Calculated properties

Calculations on AlCpCl2 adsorbed on Al/Rh-terminated RhAl(110) with rev-vdW-DF2 yield a minimum adsorbate–surface Al–Rh distance of 2.44 Å, a d_min(Al_ads-Al_surf) of 2.68 Å, a minimum adsorbate–surface C–Rh distance of 2.25 Å, a minimum adsorbate–surface C–Al distance of 2.34 Å, a minimum adsorbate–surface Cl–Rh distance of 2.58 Å and a r_max(C–C), adsorbate-internal bonds of 1.51 Å.